PBEsol run on monoclinic YLiO2, uniaxial strain ∥ [010]: -2.4% (remark: doubtful) finished: directionally averaged hole effective mass (harmonic mean) = 1.462 m_e
LDA run on Zn6MgO7 [Imm2] finished: directionally averaged hole effective mass (harmonic mean) = 0.588 m_e
PBEsol run on CdMgSSe [P3m1] finished: directionally averaged hole effective mass (harmonic mean) = 0.361 m_e, isotropic shear modulus μ (Hill approximation) = 15.85 GPa, Young's modulus (Voigt–Reuss–Hill average) = 43.28 GPa, elastic constant C11 = 77.24 GPa, elastic constant C12 = 46.13 GPa
PBEsol run on CdMg3F8 [C2/m] (remark: doubtful) finished: directionally averaged hole effective mass (harmonic mean) = 4.443 m_e
PBE run on ordered Ga0.8Al0.2As [I-4m2], at the lattice parameters of Ga4AlP5 finished: directionally averaged hole effective mass (harmonic mean) = 0.163 m_e
PBE run on ordered Sc0.25Al0.75N [Cm], (100) biaxial strain, ε = -1% finished: directionally averaged hole effective mass (harmonic mean) = 3.350 m_e, strain energy = 2.443 meV per atom, avg. in-plane stress (+ = tension) = -3.341 GPa
r2SCAN run on TiSiC2 [P3m1] finished: directionally averaged hole effective mass (harmonic mean) = 0.722 m_e
PBE run on Y4S5O [Cm] finished: directionally averaged hole effective mass (harmonic mean) = 0.536 m_e
PBEsol run on Hf5SiN8 [R-3m], under an applied pressure of 10 GPa (remark: doubtful) finished: directionally averaged hole effective mass (harmonic mean) = 0.585 m_e
WC run on K3SI [R3] finished: directionally averaged hole effective mass (harmonic mean) = 1.697 m_e
PBE run on Mg4CdZnAs4 [Pm] finished: directionally averaged hole effective mass (harmonic mean) = 0.357 m_e
r2SCAN run on aluminium niobate (AlNbO4) [P-4m2] (remark: doubtful) finished: directionally averaged hole effective mass (harmonic mean) = 1.071 m_e
PBE run on MgZnSSe [P3m1] finished: directionally averaged hole effective mass (harmonic mean) = 0.363 m_e
revTPSS run on cubic perovskite lead titanium oxide finished: directionally averaged hole effective mass (harmonic mean) = 0.412 m_e
PBEsol run on Cs2HfI6 [Fm-3m] (remark: doubtful) finished: directionally averaged hole effective mass (harmonic mean) = 0.789 m_e
GLLB-SC run on delafossite-type copper tantalum nitride, (10-10) biaxial strain, ε = +0.8% finished: directionally averaged hole effective mass (harmonic mean) = 0.439 m_e